Calculated properties

r2SCAN+rVV10 gives the reaction Al-O + HF → Al-F + H-O of one molecule with one Al-O bond in Al₂SiO₅ in non-crystalline form (at one 1.8 Å bond picked as typical, with the attacked Al bonded to 4 O, and the leaving O to 3 Al at angles of 123° and 127° to the bond, before the molecule comes) (remark: a learned potential made the glass) a net atomic charge on the attacked Al (Bader) of 2.50 e and a Bader effective charge of the departing O atom of -1.66 e.